Computed values

| Crystal | Space group | Case | Functional | Remark | Result |
|---|---|---|---|---|---|
| Pt2Ni3B2 | C2/m | - | PBEsol | - | volume per atom 10 A^3/atom |
| (110)-oriented Rb3RhH6 surface | Fm-3m | 6.1 Å film | MS0 | - | specific surface energy 0.3 J/m^2 |
| HgAsP | P3m1 | P-site Te (Te_P), 1 in 9 | r2SCAN+D3(BJ) | - | lattice parameter a 3.444 angstrom; lattice parameter c 7.252 angstrom; average bond length at the dopant site (3 nearest neighbors) 2.734 angstrom; volumetric strain based on volume per atom -0.603 % |
| (100)-oriented HfTiCu3 surface | P4/nmm | 9.5 Å film | PBEsol | - | work function φ 4.0 eV |
| HfTi3Ge2Si6 | C2 | Al substituting for Ge (10-fold site), 1 in 6 | r2SCAN | - | ΔE_sub 0.1 eV |
| (10-10)-oriented KSrBi surface | P63/mmc | 5.1 Å film | MACE-MPA-0 (machine-learned potential) | - | specific surface energy 0.6 J/m^2 |
| Mg2Pd3Sb | P-3m1 | neutral Pd on the Mg site (Pd_Mg) (site 1 of 3), 36-atom cell, from the pure elements | LAK | doubtful: it includes the strain energy of another functional's geometry | E_form 0.8 eV |
| ditantalum silicide (Ta2Si) | I4/mcm | Si-site Au (Au_Si), 1 in 8 | vdW-DF3-opt2 | - | density of states N(E) averaged over approximately EF ± 0.4 eV 0.608 states/eV per atom |
| CaSnO3 | P21/c | neutral O vacancy (next to 2 Ca and 2 Sn), 40-atom cell, from the pure elements | HSE06 | doubtful: it includes the strain energy of another functional's geometry | E_form 4.4 eV |
| Ba3CaNi | R-3m | Ni-site Co (Co_Ni), 1 in 7 | GAM | - | density of states N(E) averaged over approximately EF ± 0.4 eV 1.050 states/eV per atom |
| Sr2PdZn | R3m | (11-20) surface, 8.8 Å film | PBEsol | - | work function φ 2.9 eV |
| Pd13Tl9 | P-3m1 | neutral Pd monovacancy (V_Pd) (site 4 of 4), 44-atom cell, Tl-rich | BEEF-vdW | doubtful: it includes the strain energy of another functional's geometry | E_form -0.1 eV |
| Ba3Fe2O5Te | P4/mmm | - | r2SCAN+rVV10 | not the ground state | density of states N(E) averaged over approximately EF ± 0.4 eV 0.315 states/eV per atom; spin polarization P close to the Fermi level -55.26 %; maximum local spin moment 3.849 Bohr magnetons |
| Ba2Pt3Zn6 | P-62m | - | PBEsol | - | min. optical phonon freq. at Γ (imag. as negative) 55.48 cm⁻¹ |
| In2Al2AsSb3 | P1 | - | r2SCAN | - | lattice parameter a 4.402 angstrom; b-axis lattice constant 7.647 angstrom; lattice parameter c 7.658 angstrom |
| CdZnSeTe | I212121 | neutral Te monovacancy (V_Te) (site 2 of 2), 32-atom cell, from the pure elements | PBEsol | - | E_form 2.6 eV |
| Co3Ni5Ge8 | Pm | Ge-site Sb (Sb_Ge) (site 2 of 8), 1 in 16 | r2SCAN-L | - | density of states N(E) averaged over approximately EF ± 0.4 eV 0.385 states/eV per atom |
| Hg3ZrSe2Cl6 | P21/c | Hg-site Ga (Ga_Hg) (site 1 of 2), 1 in 6 | optB86b-vdW | - | net spin magnetic moment per cell 0.967 Bohr magnetons; maximum local spin moment 0.226 Bohr magnetons |
| (11-20)-oriented ScHf2N3 surface | P-3m1 | 9.5 Å film | mBEEF | - | density of states N(E) averaged over approximately EF ± 0.2 eV 0.450 states/eV per atom |
| MnFeAl2 | - | (110)-oriented slab, about 8 Å thick | PBEsol+DMFT | - | calculated energy band gap 0.0 eV |
| FeAl6Ge2 | P31m | Ge-site As (As_Ge), 1 in 12 | HSE06 | - | ΔE_sub -0.5 eV |
| (101)-oriented Ag4Al surface | I4/m | 10.2 Å film | r2SCAN+D4 | - | calculated energy band gap 0.0 eV |
| MnB2TiO6 | R-3 | neutral Ti monovacancy (V_Ti), 40-atom cell | r2SCAN | - | net spin magnetic moment per cell 16 Bohr magnetons; maximum local spin moment 3.761 Bohr magnetons |
| Cu3AsSe4 | P-43m | - | LDA | - | density of states N(E) averaged over approximately EF ± 0.4 eV 0.455 states/eV per atom |